Relaxed structures from a DFT study of Si2Cl6 adsorbed on Si-terminated TaSi2(10-12) precovered with 2.6 N(CH3)2 per nm²

They can include metastable forms and reference structures, such as a clean host or a free molecule. Learned potentials proposed many of the starting structures, and made any amorphous part.

A slab (C8Cl6H24N4Si62Ta27), relaxed in rev-vdW-DF2 with the first 45 atoms held:
131
Lattice="14.3049 0 0 -4.6427 10.6756 0 0 0 27.5" pbc="T T F"
Si 10.787 1.638 6
Si 6.519 2.264 6.038
Si -0.298 5.197 6
Si 9.74 5.822 6.038
Si 2.923 8.755 6
Si -1.344 9.381 6.038
Si 13.721 0.529 6.488
Si 2.636 4.087 6.488
Si 5.857 7.646 6.488
Ta 8.317 0.564 6.88
Si 4.068 1.101 6.86
Ta 11.538 4.123 6.88
Si 7.289 4.66 6.86
Ta 0.454 7.681 6.88
Si 10.509 8.218 6.86
Ta 0.257 3.004 7.31
Ta 3.478 6.563 7.31
Ta 6.698 10.121 7.31
Ta 1.67 0.107 7.74
Ta 4.891 3.665 7.74
Ta 8.112 7.224 7.74
Si 9.069 3.049 7.759
Si -2.015 6.607 7.759
Si 1.205 10.166 7.759
Si 12.182 1.921 8.132
Si 1.098 5.48 8.132
Si 4.319 9.038 8.132
Si 6.761 2.045 8.581
Si 2.493 2.671 8.62
Si 9.981 5.604 8.581
Si 5.714 6.229 8.62
Si -1.103 9.162 8.581
Si 8.935 9.788 8.62
Si 9.695 0.936 9.069
Si -1.389 4.494 9.069
Si 1.831 8.053 9.069
Si 0.042 1.508 9.442
Si 3.263 5.067 9.442
Si 6.483 8.625 9.442
Ta 4.291 0.971 9.461
Ta 7.512 4.53 9.461
Ta 10.733 8.088 9.461
Ta 10.536 3.411 9.891
Ta -0.548 6.97 9.891
Ta 2.672 10.528 9.891
Ta 11.946 0.514 10.294
Si 5.043 3.437 10.286
Ta 0.861 4.079 10.297
Si 8.276 7.013 10.298
Ta 4.08 7.638 10.291
Si -2.812 10.556 10.291
Si 8.183 2.306 10.711
Si 11.401 5.87 10.71
Si 0.31 9.43 10.711
Si 12.773 3.061 11.148
Si 1.694 6.618 11.142
Si 4.903 10.177 11.135
Si 2.697 2.469 11.225
Si 9.153 9.591 11.211
Si 5.894 6.051 11.287
Si 5.651 1.358 11.735
Si 8.897 4.903 11.728
Si -2.214 8.491 11.736
Ta 0.298 1.398 12.01
Ta 3.524 4.958 12.009
Ta 6.748 8.546 11.975
Si 10.359 1.917 12.19
Si -0.712 5.469 12.189
Si 2.495 9.033 12.189
Ta 6.512 3.796 12.338
Ta 3.291 0.256 12.369
Ta 9.739 7.375 12.361
Si 12.21 0.311 12.919
Ta 7.906 0.852 12.881
Si 1.136 3.847 12.93
Ta 11.131 4.404 12.886
Si 4.334 7.452 12.92
Ta 0.044 7.968 12.876
Si 4.09 2.69 13.212
Si -3.809 9.8 13.227
Si 7.318 6.313 13.308
Si 12.937 2.714 13.539
Si 1.848 6.273 13.536
Si 5.115 9.877 13.529
Si 8.72 3.231 13.604
Si -2.336 6.783 13.566
Si 0.881 10.332 13.585
N -1.189 7.495 14.832
N 6.675 0.351 14.855
N 9.938 3.888 14.85
N 6.895 6.434 15.008
H 10.588 1.865 15.106
H 5.801 2.269 15.123
H -2.008 9.447 15.077
H 5.949 4.563 15.152
H -0.469 5.511 15.177
H 9.298 5.889 15.197
H 7.844 8.3 15.22
H 2.801 9.056 15.153
C 6.242 1.464 15.722
C 10.429 2.774 15.701
C 6.053 5.498 15.722
C -0.682 6.434 15.733
C -1.622 8.62 15.685
C 2.566 9.957 15.734
C 9.639 5.016 15.758
C 7.156 7.641 15.768
H 5.031 5.905 15.876
H 6.22 8.21 15.967
H 11.382 3.068 16.169
H 0.243 6.777 16.226
H 3.486 10.314 16.226
H 7.117 1.866 16.262
H 10.562 5.282 16.302
H -0.758 8.989 16.264
Cl 1.831 1.566 16.361
H -2.41 8.291 16.387
H 5.493 1.117 16.459
H 9.69 2.552 16.494
H 8.865 4.73 16.495
H -1.441 6.214 16.507
H 1.82 9.697 16.508
Cl 13.056 0.26 16.623
H 6.479 5.265 16.718
H 7.61 7.393 16.748
Si 0.434 0.817 17.65
Cl -0.915 4.077 18.281
Cl -3.453 9.867 18.655
Si -0.146 2.431 19.236
Cl 1.514 2.986 20.301
Cl 12.745 1.674 20.514

A slab (C8Cl6H24N4Si62Ta27), relaxed in rev-vdW-DF2 with the first 45 atoms held:
131
Lattice="14.3049 0 0 -4.6427 10.6756 0 0 0 27.5" pbc="T T F"
Si 10.787 1.638 6
Si 6.519 2.264 6.038
Si -0.298 5.197 6
Si 9.74 5.822 6.038
Si 2.923 8.755 6
Si -1.344 9.381 6.038
Si 13.721 0.529 6.488
Si 2.636 4.087 6.488
Si 5.857 7.646 6.488
Ta 8.317 0.564 6.88
Si 4.068 1.101 6.86
Ta 11.538 4.123 6.88
Si 7.289 4.66 6.86
Ta 0.454 7.681 6.88
Si 10.509 8.218 6.86
Ta 0.257 3.004 7.31
Ta 3.478 6.563 7.31
Ta 6.698 10.121 7.31
Ta 1.67 0.107 7.74
Ta 4.891 3.665 7.74
Ta 8.112 7.224 7.74
Si 9.069 3.049 7.759
Si -2.015 6.607 7.759
Si 1.205 10.166 7.759
Si 12.182 1.921 8.132
Si 1.098 5.48 8.132
Si 4.319 9.038 8.132
Si 6.761 2.045 8.581
Si 2.493 2.671 8.62
Si 9.981 5.604 8.581
Si 5.714 6.229 8.62
Si -1.103 9.162 8.581
Si 8.935 9.788 8.62
Si 9.695 0.936 9.069
Si -1.389 4.494 9.069
Si 1.831 8.053 9.069
Si 0.042 1.508 9.442
Si 3.263 5.067 9.442
Si 6.483 8.625 9.442
Ta 4.291 0.971 9.461
Ta 7.512 4.53 9.461
Ta 10.733 8.088 9.461
Ta 10.536 3.411 9.891
Ta -0.548 6.97 9.891
Ta 2.672 10.528 9.891
Ta 11.948 0.521 10.294
Si 5.04 3.442 10.3
Ta 0.868 4.087 10.295
Si 8.267 6.996 10.299
Ta 4.085 7.632 10.288
Si -2.817 10.55 10.299
Si 8.175 2.312 10.716
Si 11.398 5.872 10.712
Si 0.308 9.429 10.717
Si 12.771 3.053 11.136
Si 4.909 10.173 11.134
Si 2.683 2.461 11.232
Si 5.915 6.024 11.221
Si 1.695 6.627 11.182
Si 9.132 9.579 11.219
Si 5.639 1.363 11.744
Si 8.862 4.928 11.736
Si -2.196 8.474 11.748
Ta 0.283 1.394 12.003
Ta 3.511 4.951 11.992
Ta 6.723 8.513 12.014
Si 10.369 1.923 12.208
Si -0.736 5.477 12.192
Si 2.479 9.049 12.178
Ta 3.287 0.248 12.381
Ta 6.503 3.816 12.381
Ta 9.733 7.372 12.381
Si 12.218 0.349 12.918
Ta 7.895 0.861 12.888
Si 1.143 3.988 12.905
Ta 11.117 4.423 12.882
Si 4.302 7.483 12.889
Ta 0.082 7.939 12.871
Si 4.061 2.69 13.22
Si 7.278 6.252 13.224
Si -3.791 9.799 13.207
Si -1.219 2.904 13.533
Si 5.156 9.957 13.527
Si 8.737 3.226 13.591
Si -2.327 6.795 13.594
Si 0.877 10.315 13.6
Si 2.14 6.457 13.842
N 6.671 0.382 14.85
N 9.894 3.95 14.842
N -1.174 7.487 14.854
H 10.688 1.992 15.133
H 5.811 2.315 15.105
H 9.054 5.89 15.118
H -1.964 9.451 15.078
H -0.491 5.503 15.188
H 2.816 9.103 15.164
N 2.648 5.975 15.483
H 4.227 7.384 15.642
C 6.229 1.5 15.708
C 10.444 2.887 15.719
H 1.277 4.37 15.663
C 9.473 5.068 15.71
C -1.561 8.638 15.693
C 2.578 10.005 15.741
H 4.735 5.684 15.841
C -0.678 6.423 15.757
H 2.978 3.918 15.916
C 3.919 6.41 16.048
C 2.228 4.722 16.084
Cl 1.183 1.217 16.191
H 11.363 3.253 16.206
H 0.26 6.749 16.234
H -0.668 9.014 16.222
H 3.497 10.377 16.224
H 7.098 1.891 16.265
H 10.354 5.448 16.255
H 5.463 1.159 16.43
H 8.716 4.731 16.443
H -2.32 8.34 16.438
H 9.706 2.614 16.497
H -1.431 6.205 16.539
H 1.839 9.741 16.52
Cl 6.902 10.259 16.618
H 3.828 6.517 17.145
H 2.095 4.838 17.177
Cl 9.337 8.22 17.63
Si 0.228 1.095 17.991
Si 8.368 9.985 18.022
Cl -0.794 2.846 18.34
Cl 1.603 0.802 19.488
Cl 7.518 9.892 19.887

A slab (C8Cl6H24N4Si62Ta27), relaxed in rev-vdW-DF2 with the first 45 atoms held:
131
Lattice="14.3049 0 0 -4.6427 10.6756 0 0 0 27.5" pbc="T T F"
Si 10.787 1.638 6
Si 6.519 2.264 6.038
Si -0.298 5.197 6
Si 9.74 5.822 6.038
Si 2.923 8.755 6
Si -1.344 9.381 6.038
Si 13.721 0.529 6.488
Si 2.636 4.087 6.488
Si 5.857 7.646 6.488
Ta 8.317 0.564 6.88
Si 4.068 1.101 6.86
Ta 11.538 4.123 6.88
Si 7.289 4.66 6.86
Ta 0.454 7.681 6.88
Si 10.509 8.218 6.86
Ta 0.257 3.004 7.31
Ta 3.478 6.563 7.31
Ta 6.698 10.121 7.31
Ta 1.67 0.107 7.74
Ta 4.891 3.665 7.74
Ta 8.112 7.224 7.74
Si 9.069 3.049 7.759
Si -2.015 6.607 7.759
Si 1.205 10.166 7.759
Si 12.182 1.921 8.132
Si 1.098 5.48 8.132
Si 4.319 9.038 8.132
Si 6.761 2.045 8.581
Si 2.493 2.671 8.62
Si 9.981 5.604 8.581
Si 5.714 6.229 8.62
Si -1.103 9.162 8.581
Si 8.935 9.788 8.62
Si 9.695 0.936 9.069
Si -1.389 4.494 9.069
Si 1.831 8.053 9.069
Si 0.042 1.508 9.442
Si 3.263 5.067 9.442
Si 6.483 8.625 9.442
Ta 4.291 0.971 9.461
Ta 7.512 4.53 9.461
Ta 10.733 8.088 9.461
Ta 10.536 3.411 9.891
Ta -0.548 6.97 9.891
Ta 2.672 10.528 9.891
Ta 11.947 0.515 10.296
Si 5.044 3.436 10.286
Ta 0.861 4.079 10.295
Si 8.276 7.013 10.299
Ta 4.08 7.638 10.291
Si -2.812 10.555 10.291
Si 8.183 2.307 10.711
Si 11.401 5.87 10.71
Si 0.309 9.429 10.712
Si 12.773 3.061 11.145
Si 1.693 6.618 11.143
Si 4.904 10.178 11.135
Si 2.695 2.469 11.222
Si 9.153 9.591 11.213
Si 5.894 6.051 11.287
Si 5.653 1.357 11.731
Si 8.897 4.904 11.729
Si -2.211 8.488 11.736
Ta 0.3 1.398 12.008
Ta 3.523 4.958 12.008
Ta 6.748 8.546 11.975
Si 10.361 1.918 12.19
Si -0.713 5.472 12.19
Si 2.494 9.034 12.191
Ta 6.512 3.796 12.339
Ta 3.29 0.257 12.371
Ta 9.74 7.374 12.362
Si 12.212 0.312 12.924
Ta 7.906 0.853 12.88
Si 1.132 3.849 12.924
Ta 11.131 4.406 12.887
Si 4.334 7.452 12.921
Ta 0.044 7.969 12.881
Si 4.095 2.689 13.202
Si -3.799 9.798 13.222
Si 7.315 6.315 13.312
Si 12.939 2.721 13.535
Si 1.849 6.273 13.537
Si 5.113 9.876 13.527
Si 8.723 3.23 13.604
Si -2.336 6.785 13.575
Si 0.879 10.335 13.588
N -1.192 7.491 14.847
N 6.676 0.361 14.853
N 9.942 3.886 14.851
N 6.888 6.442 15.012
H 10.601 1.866 15.111
H 5.808 2.283 15.109
H -2.005 9.446 15.1
H 5.95 4.566 15.157
H -0.464 5.508 15.175
H 9.29 5.884 15.195
H 7.815 8.322 15.229
H 2.796 9.065 15.163
C 6.247 1.48 15.714
C 10.435 2.774 15.704
C 6.046 5.504 15.724
C -0.676 6.426 15.741
C -1.609 8.62 15.703
C 2.565 9.971 15.739
C 9.636 5.014 15.757
C 7.128 7.655 15.771
H 5.021 5.908 15.871
H 6.185 8.212 15.958
H 7.124 1.884 16.249
H 11.385 3.073 16.177
H 0.253 6.769 16.226
H 3.487 10.329 16.228
H 10.558 5.286 16.3
H -0.731 8.989 16.261
Cl 0.433 1.003 16.383
H -2.383 8.3 16.425
H 5.498 1.142 16.453
H 9.693 2.549 16.494
Cl 2.528 3.633 16.465
H 8.864 4.724 16.495
H -1.425 6.194 16.521
H 1.819 9.717 16.515
H 6.464 5.276 16.725
H 7.573 7.412 16.756
Si 1.185 2.518 17.531
Cl -0.35 3.724 18.173
Cl 3.691 0.255 18.721
Si 2.275 1.591 19.379
Cl 3.196 3.065 20.464
Cl 0.929 0.605 20.568

A slab (C8Cl6H24N4Si62Ta27), relaxed in rev-vdW-DF2 with the first 45 atoms held:
131
Lattice="14.3049 0 0 -4.6427 10.6756 0 0 0 27.5" pbc="T T F"
Si 10.787 1.638 6
Si 6.519 2.264 6.038
Si -0.298 5.197 6
Si 9.74 5.822 6.038
Si 2.923 8.755 6
Si -1.344 9.381 6.038
Si 13.721 0.529 6.488
Si 2.636 4.087 6.488
Si 5.857 7.646 6.488
Ta 8.317 0.564 6.88
Si 4.068 1.101 6.86
Ta 11.538 4.123 6.88
Si 7.289 4.66 6.86
Ta 0.454 7.681 6.88
Si 10.509 8.218 6.86
Ta 0.257 3.004 7.31
Ta 3.478 6.563 7.31
Ta 6.698 10.121 7.31
Ta 1.67 0.107 7.74
Ta 4.891 3.665 7.74
Ta 8.112 7.224 7.74
Si 9.069 3.049 7.759
Si -2.015 6.607 7.759
Si 1.205 10.166 7.759
Si 12.182 1.921 8.132
Si 1.098 5.48 8.132
Si 4.319 9.038 8.132
Si 6.761 2.045 8.581
Si 2.493 2.671 8.62
Si 9.981 5.604 8.581
Si 5.714 6.229 8.62
Si -1.103 9.162 8.581
Si 8.935 9.788 8.62
Si 9.695 0.936 9.069
Si -1.389 4.494 9.069
Si 1.831 8.053 9.069
Si 0.042 1.508 9.442
Si 3.263 5.067 9.442
Si 6.483 8.625 9.442
Ta 4.291 0.971 9.461
Ta 7.512 4.53 9.461
Ta 10.733 8.088 9.461
Ta 10.536 3.411 9.891
Ta -0.548 6.97 9.891
Ta 2.672 10.528 9.891
Ta 11.946 0.515 10.296
Si 5.044 3.436 10.286
Ta 0.861 4.078 10.294
Si 8.276 7.013 10.298
Ta 4.081 7.638 10.291
Si -2.811 10.556 10.292
Si 8.183 2.306 10.712
Si 11.4 5.869 10.709
Si 0.31 9.43 10.71
Si 12.774 3.06 11.148
Si 1.694 6.615 11.139
Si 4.903 10.178 11.135
Si 2.696 2.468 11.224
Si 9.152 9.591 11.212
Si 5.894 6.051 11.289
Si 5.651 1.359 11.735
Si 8.896 4.903 11.729
Si -2.211 8.487 11.732
Ta 0.299 1.398 12.01
Ta 3.522 4.957 12.009
Ta 6.747 8.546 11.975
Si 10.36 1.917 12.192
Si -0.713 5.47 12.188
Si 2.495 9.034 12.19
Ta 6.512 3.797 12.341
Ta 3.29 0.255 12.372
Ta 9.739 7.375 12.361
Si 12.21 0.314 12.925
Ta 7.905 0.853 12.881
Si 1.132 3.854 12.921
Ta 11.131 4.405 12.886
Si 4.334 7.455 12.92
Ta 0.044 7.968 12.875
Si 4.089 2.689 13.211
Si -3.797 9.796 13.219
Si 7.316 6.316 13.313
Si 12.948 2.725 13.542
Si 1.861 6.29 13.532
Si 5.118 9.882 13.529
Si 8.722 3.23 13.606
Si -2.338 6.783 13.567
Si 0.88 10.333 13.587
N -1.186 7.488 14.829
N 6.674 0.357 14.855
N 9.943 3.888 14.851
N 6.89 6.446 15.013
H 10.6 1.867 15.113
H 5.802 2.277 15.118
H -1.993 9.444 15.09
H 5.924 4.583 15.156
H -0.462 5.503 15.162
H 9.294 5.887 15.193
H 7.839 8.316 15.231
H 2.799 9.062 15.159
C 6.244 1.474 15.719
C 10.435 2.777 15.705
C 6.034 5.52 15.723
C -0.675 6.422 15.724
C -1.597 8.614 15.689
C 2.565 9.966 15.737
C 9.636 5.017 15.756
C 7.145 7.656 15.773
H 5.015 5.937 15.87
H 6.207 8.225 15.959
H 11.387 3.075 16.176
H 0.253 6.766 16.213
H -0.717 8.977 16.245
H 3.485 10.324 16.229
H 7.121 1.878 16.254
H 10.557 5.287 16.301
H -2.37 8.293 16.412
H 5.496 1.132 16.458
H 9.695 2.554 16.496
Cl 2.334 3.892 16.482
H 8.862 4.729 16.492
H -1.427 6.196 16.5
H 1.818 9.708 16.512
Cl 0.315 0.316 16.616
H 6.449 5.284 16.724
H 7.586 7.408 16.758
Si 1.398 3.323 18.209
Si 1.269 0.994 18.293
Cl -0.52 4.056 18.265
Cl 3.179 0.24 18.38
Cl 2.436 4.038 19.827
Cl 0.248 0.407 19.972

A slab (C8Cl6H24N4Si62Ta27), relaxed in rev-vdW-DF2 with the first 45 atoms held:
131
Lattice="14.3049 0 0 -4.6427 10.6756 0 0 0 27.5" pbc="T T F"
Si 10.787 1.638 6
Si 6.519 2.264 6.038
Si -0.298 5.197 6
Si 9.74 5.822 6.038
Si 2.923 8.755 6
Si -1.344 9.381 6.038
Si 13.721 0.529 6.488
Si 2.636 4.087 6.488
Si 5.857 7.646 6.488
Ta 8.317 0.564 6.88
Si 4.068 1.101 6.86
Ta 11.538 4.123 6.88
Si 7.289 4.66 6.86
Ta 0.454 7.681 6.88
Si 10.509 8.218 6.86
Ta 0.257 3.004 7.31
Ta 3.478 6.563 7.31
Ta 6.698 10.121 7.31
Ta 1.67 0.107 7.74
Ta 4.891 3.665 7.74
Ta 8.112 7.224 7.74
Si 9.069 3.049 7.759
Si -2.015 6.607 7.759
Si 1.205 10.166 7.759
Si 12.182 1.921 8.132
Si 1.098 5.48 8.132
Si 4.319 9.038 8.132
Si 6.761 2.045 8.581
Si 2.493 2.671 8.62
Si 9.981 5.604 8.581
Si 5.714 6.229 8.62
Si -1.103 9.162 8.581
Si 8.935 9.788 8.62
Si 9.695 0.936 9.069
Si -1.389 4.494 9.069
Si 1.831 8.053 9.069
Si 0.042 1.508 9.442
Si 3.263 5.067 9.442
Si 6.483 8.625 9.442
Ta 4.291 0.971 9.461
Ta 7.512 4.53 9.461
Ta 10.733 8.088 9.461
Ta 10.536 3.411 9.891
Ta -0.548 6.97 9.891
Ta 2.672 10.528 9.891
Ta 11.946 0.515 10.296
Si 5.044 3.436 10.286
Ta 0.861 4.078 10.293
Si 8.276 7.012 10.298
Ta 4.081 7.638 10.291
Si -2.811 10.556 10.292
Si 8.182 2.306 10.712
Si 11.4 5.869 10.709
Si 0.31 9.43 10.711
Si 12.773 3.06 11.148
Si 1.693 6.615 11.139
Si 4.903 10.178 11.135
Si 2.696 2.468 11.225
Si 9.151 9.591 11.212
Si 5.894 6.051 11.289
Si 5.65 1.358 11.736
Si 8.896 4.903 11.729
Si -2.211 8.487 11.732
Ta 0.299 1.398 12.01
Ta 3.522 4.957 12.009
Ta 6.747 8.546 11.975
Si 10.36 1.917 12.191
Si -0.714 5.47 12.189
Si 2.495 9.034 12.189
Ta 6.511 3.796 12.341
Ta 3.289 0.255 12.373
Ta 9.739 7.375 12.362
Si 12.21 0.314 12.924
Ta 7.905 0.852 12.881
Si 1.131 3.854 12.919
Ta 11.131 4.404 12.887
Si 4.334 7.455 12.92
Ta 0.043 7.968 12.875
Si 4.089 2.689 13.212
Si -3.796 9.797 13.219
Si 7.317 6.316 13.313
Si 12.948 2.725 13.543
Si 1.862 6.29 13.532
Si 5.117 9.882 13.528
Si 8.721 3.23 13.604
Si -2.338 6.783 13.569
Si 0.88 10.332 13.586
N -1.187 7.489 14.831
N 6.674 0.354 14.855
N 9.942 3.884 14.851
N 6.893 6.443 15.014
H 10.591 1.859 15.105
H 5.8 2.273 15.121
H -1.998 9.444 15.093
H 5.957 4.567 15.162
H -0.464 5.504 15.162
H 9.294 5.882 15.2
H 7.821 8.323 15.226
H 2.799 9.059 15.156
C 6.241 1.468 15.721
C 10.432 2.768 15.701
C 6.053 5.505 15.728
C -0.673 6.424 15.725
C -1.599 8.615 15.691
C 2.565 9.962 15.736
C 9.64 5.01 15.76
C 7.138 7.656 15.773
H 5.027 5.907 15.876
H 6.196 8.213 15.967
H 11.385 3.06 16.17
H 0.258 6.766 16.209
H -0.719 8.98 16.246
H 3.485 10.319 16.227
H 7.116 1.871 16.259
H 10.564 5.28 16.301
H -2.369 8.29 16.416
H 5.492 1.123 16.458
H 9.691 2.545 16.492
Cl 2.081 3.834 16.488
H 8.87 4.721 16.498
H -1.421 6.2 16.505
H 1.819 9.702 16.511
Cl 0.138 0.205 16.622
H 6.474 5.279 16.728
H 7.591 7.412 16.754
Si 1.143 3.248 18.208
Cl -0.792 3.937 18.244
Si 1.078 0.916 18.293
Cl 3.011 0.222 18.371
Cl 2.147 3.991 19.834
Cl 0.081 0.301 19.976
